antimony pentoxide [P42/mnm, No. 136]
functional: HSE06 hybrid DFT
heat of formation: -1.2 eV atom⁻¹
lab value: Sb2O5 (cubic): formation enthalpy = -234.4 kcal/mol, or -1.452 eV/atom (298 K)

BaAu2SnSe4 [P-421c]
functional: r2SCAN meta-GGA
heat of formation: -0.8 eV atom⁻¹